Calculated properties

Ru₂OBr₂Cl₄ (C2/m), (101̄) facet
functional: r2SCAN+rVV10
surface energy σ: 0.17 J m⁻²

K₅NaHg₃PbSn₂ (Amm2), (011) facet
functional: r2SCAN+rVV10
surface energy σ: 0.37 J m⁻²

Be₄SiC₃ (I4̄m2), (102) facet
functional: r²SCAN
remark: may be polar
surface energy σ: 2.27 J m⁻²

Nb₅MoBiSb (Pmm2), (010) facet
functional: r²SCAN
surface energy σ: 2.02 J m⁻²